First-principles data

WTi (Pmma) by r2SCAN -> average volume of titanium atoms by Bader partitioning 11.5 Å^3, average volume of tungsten atoms by Bader partitioning 21.0 Å^3
SnNiF<sub>4</sub> (P-1) by r²SCAN+U -> average volume of nickel atoms by Bader partitioning 8.9 Å^3, average volume of tin atoms by Bader partitioning 19.9 Å^3, average volume of fluorine atoms by Bader partitioning 12.9 Å^3
Np<sub>2</sub>MgK<sub>2</sub>Se<sub>6</sub> (C2/m) by r²SCAN+rVV10 -> average volume of potassium atoms by Bader partitioning 22.3 Å^3, average volume of magnesium atoms by Bader partitioning 6.5 Å^3, average volume of neptunium atoms by Bader partitioning 20.2 Å^3, average volume of selenium atoms by Bader partitioning 39.1 Å^3
TaFeZn<sub>2</sub>O<sub>6</sub> (P2<sub>1</sub>/m) by r²SCAN+U -> average volume of zinc atoms by Bader partitioning 9.3 Å^3, average volume of iron atoms by Bader partitioning 7.6 Å^3, average volume of tantalum atoms by Bader partitioning 8.8 Å^3, average volume of oxygen atoms by Bader partitioning 11.6 Å^3
SnGaSrH (P3m1) by r2SCAN -> average volume of strontium atoms by Bader partitioning 20.3 Å^3, average volume of gallium atoms by Bader partitioning 21.1 Å^3, average volume of tin atoms by Bader partitioning 37.3 Å^3, average volume of hydrogen atoms by Bader partitioning 9.7 Å^3
ScPdPtAl (F-43m) by r2SCAN -> average volume of scandium atoms by Bader partitioning 9.5 Å^3, average volume of palladium atoms by Bader partitioning 20.4 Å^3, average volume of platinum atoms by Bader partitioning 25.8 Å^3, average volume of aluminum atoms by Bader partitioning 8.1 Å^3
PtNi<sub>3</sub>Sr<sub>2</sub>Ge<sub>4</sub> (P-4m2) by r2SCAN -> average volume of strontium atoms by Bader partitioning 17.1 Å^3, average volume of nickel atoms by Bader partitioning 15.4 Å^3, average volume of platinum atoms by Bader partitioning 22.9 Å^3, average volume of germanium atoms by Bader partitioning 18.6 Å^3
Ag<sub>2</sub>Pd<sub>3</sub>Mg<sub>2</sub> (R-3m) by r2SCAN -> average volume of magnesium atoms by Bader partitioning 5.9 Å^3, average volume of palladium atoms by Bader partitioning 21.7 Å^3, average volume of silver atoms by Bader partitioning 21.1 Å^3
Pd3S (I-4) by r2SCAN -> average volume of palladium atoms by Bader partitioning 15.4 Å^3, average volume of sulfur atoms by Bader partitioning 13.8 Å^3
Na<sub>4</sub>NpO<sub>4</sub>(OH)<sub>3</sub>·2H<sub>2</sub>O (P-1) by r2SCAN -> average volume of sodium atoms by Bader partitioning 8.6 Å^3, average volume of neptunium atoms by Bader partitioning 13.7 Å^3, average volume of oxygen atoms by Bader partitioning 18.4 Å^3, average volume of hydrogen atoms by Bader partitioning 2.0 Å^3
AgPd<sub>3</sub>Zr<sub>6</sub>Hf<sub>2</sub> (P4/mmm) by r2SCAN -> average volume of hafnium atoms by Bader partitioning 17.9 Å^3, average volume of zirconium atoms by Bader partitioning 17.9 Å^3, average volume of palladium atoms by Bader partitioning 23.1 Å^3, average volume of silver atoms by Bader partitioning 24.2 Å^3
PuCdF<sub>5</sub> (C2/c) by r²SCAN+U -> average volume of cadmium atoms by Bader partitioning 14.9 Å^3, average volume of plutonium atoms by Bader partitioning 19.0 Å^3, average volume of fluorine atoms by Bader partitioning 17.1 Å^3